When an O atom (neighbours Ga at 1.91 Å (which has 4 O), Zn at 2.04 Å (4 O), In at 2.14 Å (5 O), In at 2.21 Å (6 O); 3.8 Å from the defect) at an O vacancy (charge +2; the missing O was bonded to 2 In, 1 Ga and 1 Zn; nearest metals Ga at 2.3 Å, In at 2.3 Å, In at 2.5 Å, Zn at 2.7 Å and In at 3.6 Å) in non-crystalline In–Ga–Zn oxide with [In]:[Ga]:[Zn] = 4:1:1 (broadening = 1 eV, energy calibrated to expt. ZnO peak) is calculated with LAK with a full core hole on r²SCAN geometries (remark: such values missed their lab check; a learned potential made the glass; includes a lasting rearrangement of the glass), the rising-edge energy at 0.25 Mb in the O K-edge absorption spectrum is 532.25 eV, the centroid energy of the O K-edge absorption spectrum between 528 and 548 eV is 538.75 eV, the O K-edge XANES peak energy (peak 1 of 3) is 534.0 eV, the position of the 2nd of 3 oxygen K-edge absorption peaks is 540.3 eV and the energy of the 3rd of 3 absorption maxima at the oxygen K edge is 545.0 eV.

When a 4-atom Al cluster on monolayer MoS2 (unreacted with the surface) is calculated with HSE06+D3(BJ)//r²SCAN+rVV10 (remark: the same calculation in r2SCAN+rVV10 missed its lab check), the energy of the heaped or upright form less the flat-lying form is 0.72 eV.

When an unsupported 8-cation-layer HfO2 (011) slab cleaved from the monoclinic P21/c phase (O → NH substitution, 3 per 37 Å² on each side) is calculated with r²SCAN+rVV10 (remark: not checked against measurements), the longitudinal surface stress along the 5.09 Å edge of the surface cell (negative if compressive) is -2.51 N/m, the surface stress perpendicular to the 5.09 Å cell edge (tensile positive) is 2.30 N/m and the magnitude of the shear component of the surface stress along the 5.09 Å axis is 0.69 N/m.

When a Cl atom (bonded to S, and to Si of the surface; one of 2 alike) of intact adsorbed SOCl2 on clean (100) surface of silicon with p(2×2) ordering of buckled dimers (adsorbed at a surface density of 0.85 × 10¹⁴ per cm²) is calculated with PBEsol ΔSCF on r²SCAN+rVV10 geometries (remark: not checked against measurements; at best metastable, as a reacted form is lower; a bond of the surface opens; less sure, as electrons probably drifted into a level that the hole pulls down), the Cl 2p3/2 BE shift (reference: Cl attached to S in SOCl2 vapor) is -2.19 eV.

When B on Zr's site in monoclinic ZrO2 (space group P21/c) is calculated with DFT (r2SCAN) (remark: this charge state isn't settled), the Bader charge on B for defect charge state q = +2 is 2.42 e and the Bader charge on B for defect charge state q = -1 is 2.42 e.

We ran RPBE on r²SCAN geometries on random bcc Mo0.917Nb0.083 at a shear displacement of b/2 on the (110) plane (b = 1/2[1-11]) (segregation not included) (remark: not checked against measurements) and found that its generalized stacking fault energy (GSFE) is 1422 mJ/m².

When a C atom (in C3H8HfN; bonded to 3 H and C) of the adsorbed product of the step O-H* + (O)2Hf(NEtMe)2* → (O)3Hf(NEtMe)* + HNEtMe (earlier: Hf(NEtMe)4 binds at O-H and loses NEtMe as HNEtMe, then the grafted group loses NEtMe as HNEtMe to another O-H) on amorphous SiO2 with 4.1 OH groups/nm² (adsorbed at a surface density of 0.69 × 10¹⁴ per cm²) is calculated with r²SCAN ΔSCF on r²SCAN+rVV10 geometries (remark: its lab check passed, but had no case like this; one small patch, and a learned potential made the glass; the surface is metastable, as it has a lower form; the product may have lower forms), the EB(C 1s) (adsorbate-free surface E_vac = 0, calibrated to one experimental line) is 290.44 eV.

When an inhibitor layer of butanethiol (bound by BuSH + OH* → C4H9S* + H2O) on amorphous InGaZnO4 with 6.9 OH/nm² (in-plane cell area 1.16 nm²) is calculated with optB88-vdW//r²SCAN+rVV10 (remark: r2SCAN+rVV10 missed its lab check on layers' densities and losses; one patch of a glass that a learned potential made; the slab has a lower form), the reaction energy per newly adsorbed molecule as the surface density rises from 5.2 to 6 molecules/nm² is 0.08 eV.

We ran LC-ωPBE-D3(BJ)/SMD//B3LYP-D4 with no outer waters on the equilibrium [NiCl2(H2O)4](aq) + Cl⁻(aq) ⇌ [NiCl3(H2O)3]⁻(aq) + H2O (remark: the same calculation in ωB97M-V/SMD missed its lab check; the method's mean absolute error on like measurements is 8.8 log units) and found that its lg K for complex formation at 25 °C is 3.5.

We ran DFT (PBEsol) on wurtzite Al0.67Sc0.33N with Ca on 4.17% of the cation sites and O on 4.17% of the anion sites (stress-free, one quasi-random Al30Sc16Ca2N46O2 cell, uniform polarization reversal through the layered hexagonal structure) (remark: the same calculation in r2SCAN+rVV10 missed its lab check; real films switch at far lower fields) and found that its forward intrinsic coercive field (maximum-slope estimate from the switching path) is 8.5 MV/cm and its intrinsic coercive field from max. dE/dP along the path, backward switching is 9.4 MV/cm.

We ran ωB97M(2)//PBE0-D3(BJ) on the gas-phase reaction Al(iPr-amd)3 + H2O → Al(OH)(iPr-amd)2 + HiPr-amd (iPr-amd: N,N'-diisopropylacetamidinato) (remark: not checked against measurements; the barrier from the reactants' complex may be much higher) and found that its single-step enthalpy barrier at 298 K from separated reactants is 49.4 kJ/mol.

When the aqueous half-reaction [CrO2F2(OH)]⁻ + H2O + 3 H⁺ + 3 e⁻ ⇌ [CrF2(OH)2(H2O)2]⁻ is calculated with r²SCAN-D4/SMD//B3LYP-D4 with 12 explicit outer waters (remark: the method's mean absolute error on like measurements is 0.30 V), the standard potential E° vs. SHE is 1.16 V.

When the gas-phase dissociative electron attachment e⁻ + ZrF4(NMe3) → ZrF4⁻ + NMe3 is calculated with r²SCAN-D4//ωB97X-D3(BJ) (remark: not checked against measurements), the thermochemical threshold at 0 K is 0.54 eV.

When Ruddlesden-Popper Sr4Ti3O10 ((001) film at +3% biaxial strain, space group Aea2) is calculated with r²SCAN+rVV10 (remark: not checked against measurements; the Ruddlesden-Popper cell can't hold tilts that may lower it), the energy cost of straining the stress-free cell is 294.6 meV per formula unit and the mean biaxial stress (negative if compressive) is 6.0 GPa.

When an H atom (neighbours In at 2.02 Å (which has 5 O), In at 2.16 Å (5 O), In at 2.32 Å (4 O); nearest O at 2.53 and 2.81 Å) at an O vacancy holding one H (charge 0; as H on metal; the missing O was bonded to 3 In; nearest metals In at 2.0 Å, In at 2.3 Å, In at 2.5 Å, In at 3.0 Å and In at 3.5 Å) in non-crystalline In–Ga–Zn oxide with [In]:[Ga]:[Zn] = 3:2:1 is calculated with DFT (r2SCAN) (remark: not checked against measurements; a learned potential made the glass; it may ionize in a larger cell; this form is never the stable one in HSE06), the A_iso(¹H) is 102 MHz, the principal value of A(¹H) with the smallest magnitude is 98.0 MHz, the ¹H hyperfine interaction along the principal axis of second-strongest coupling is 98.0 MHz and the largest-magnitude principal value of the ¹H hyperfine tensor is 110 MHz.

When the (223) surface of Pb (space group No. 225) (vicinal to (111), no surface reconstruction) is calculated with r²SCAN+rVV10 on rescaled PBEsol geometries (remark: not checked against measurements), the surface energy is 0.5 J/m². In the lab, Pb (fcc, Fm-3m) shows a mean surface energy of 0.6 J/m².